{"compound": "barium copper telluride (BaCuTe2)", "space_group": "P4/nmm, no. 129", "method": "r2SCANh", "volume [A^3/atom]": 31}